When a (1 1 0)-oriented zircon-type calcium chromate surface (top layer 2 O, then CaCr) is calculated with DFT (r2SCAN), the surface energy is 0.54 J/m2.